Simulation summary

Crystal & Case & Theory & d$_{min}$(N_ads···O_surf), nonbonded [Å] & Largest Δr(N–N) upon adsorption [Å] \\
\hline
N$_{2}$ adsorbate on clean α-quartz SiO$_{2}$(0001), siloxane-terminated & undissociated, 0.70 molecules/nm² & r2SCAN+rVV10 & 3.17 & 0.000 \\